| compound | space group | functional | average volume per atom [A^3/atom] |
|---|---|---|---|
| TaMo2N3 | R32 | HSE12s | 10.1 |
| CsNaGe2H6 | Pm | r²SCAN | 20.0 |